Compound	System	Functional	Lowest principal value of the force dipole tensor at defect charge q = 0 (positive when it dilates the crystal) [eV]	Median of the three elastic dipole tensor eigenvalues for the defect with charge 0 (positive when the crystal tends to expand) [eV]	P_1 in the 0 charge state (elastic dipole principal values ordered P_1 ≥ P_2 ≥ P_3, positive for dilatation of the crystal) [eV]
Ge	(Ga_Ge–Li_i) defect complex, most stable configuration of each charge state	r2SCAN meta-GGA	3.1	3.1	3.7